Simulation summary

α-cristobalite SiO₂(101) slab with single (Q3) silanols at a coverage of 4.9 nm⁻², Zr atom (in a molecule with no bond to the surface; bonded to 4 N) of intact adsorbed Zr(NMe2)4, 0.61 nm⁻² coverage / HSE06 ΔSCF on r²SCAN+rVV10 geometries (remark: not checked against measurements; at best metastable, as a reacted form is lower; less sure for a transition metal in a compound) / CLS of Zr 3d5/2 relative to Zr coordinated to 4 N in Zr(NMe2)4 vapour 0.82 eV
LiF(100), ligand transfer F* + AlCl3 → Cl* + AlFCl2, which hands Cl to a top Li atom (originally bonded to 5 F), 1.18 nm² cell / HSE06-D3(BJ)//r²SCAN+rVV10 (remark: r2SCAN+rVV10 missed its lab check on barriers; a higher saddle may lie on the way; a lower path may exist) / activation energy Ea, referenced to the adsorbed state 0.88 eV / TS energy relative to separated reactants -1.24 eV / reverse barrier height referenced to the adsorbed products 0.82 eV / largest cumulative energy rise from any state to a later one on the reaction and desorption pathway 2.07 eV